{"formula": "MnPtGa", "sg": "F-43m", "case": "cell parameters taken from MnPtSb", "xc": "PBEsol", "frequency of the lowest Γ-point optical mode (negative values denote imaginary frequencies) [cm-1]": 120.3}